According to rev-vdW-DF2, a neutral scandium antisite on the antimony site in ScGe2SbTe5 (space group P3m1) (36 atoms per supercell) has a mean outward displacement of first-shell atoms from the defect site of -0.144 Å and a max. displacement of host atoms of 0.267 Å.

According to r2SCAN+SOC, the (100) surface of Hf2Zr3N5 (space group C2/m) (4.6 Å film) has a work function of 3.94 eV.